{"compound": "C15H11NO", "space_group": "P-1", "method": "r2SCAN+rVV10", "electron density-of-states effective mass [m0]": 4.7, "CB effective density of states at room temperature [cm^-3]": 2.5e+20, "E_CB2 − E_CB1 [eV]": 0.02, "effective mass (holes) [m0]": 5.7, "valence-band density-of-states effective mass [m0]": 5.2, "effective density of states in the valence band at room temperature [cm^-3]": 3e+20}
{"compound": "C4H4N6O4", "space_group": "P21/c", "method": "r2SCAN+rVV10", "mean Bader basin volume V_Bader of C [Å^3]": 6.4, "mean Bader basin volume V_Bader of H [Å^3]": 2.6, "mean Bader basin volume V_Bader of O [Å^3]": 15.4, "mean Bader basin volume V_Bader of N [Å^3]": 12.3}
{"compound": "Na2LiAuSe2", "space_group": "Ibam", "method": "r²SCAN", "cell volume per atom [Å³/atom]": 24}
{"compound": "C13H10Br2N2O", "space_group": "P21212", "method": "r2SCAN+rVV10", "formation energy [eV per atom]": -0.1}
{"compound": "Zr2TaC3", "space_group": "Pnma", "method": "r²SCAN", "real dielectric function ε1(633 nm)": 6.9, "dielectric loss factor ε″ at 633 nm wavelength": 6.4}
{"compound": "CuGa4AlTe8", "space_group": "P-42m", "method": "r2SCAN+rVV10", "C11 [GPa]": 58.9, "C12 [GPa]": 32.7, "C13 [GPa]": 27.6, "C33 [GPa]": 57.9, "C44 [GPa]": 29.2, "C66 [GPa]": 34.8}
{"compound": "Rb2KPbCl6", "space_group": "P21/c", "method": "r2SCAN+rVV10", "size of the spin moment per lead atom with spin-orbit interaction included [μ_B]": 0.20}
{"compound": "K2InPuO6", "space_group": "Fm-3m", "method": "r2SCAN+U", "cell volume per atom [Å³/atom]": 14}
{"compound": "Zn2MnTeO6", "space_group": "C2/c", "method": "HSE", "maximum absolute local magnetic moment on Mn (atomic-sphere integration) [μ_B]": 4.21}
{"compound": "TlBi2CuS4", "space_group": "Cmcm", "method": "r2SCAN+rVV10", "calculated bandgap energy [eV]": 0.5}
{"compound": "CrF3·3H2O", "space_group": "R3m", "method": "r2SCAN+U+rVV10", "n(Cr 3d) per atom summed over filled states": 3.9, "band center ε_3d − E_VBM of occupied Cr states [eV]": -2.06, "n(O 2p) per atom summed over filled states": 5.0, "band center ε_2p − E_VBM of occupied O states [eV]": -4.55, "n(H 1s) per atom summed over filled states": 0.3, "band center ε_1s − E_VBM of occupied H states [eV]": -7.61}
{"compound": "Ag3PtCl6F2", "space_group": "C2/m", "method": "r²SCAN", "formation energy [eV per atom]": -0.8}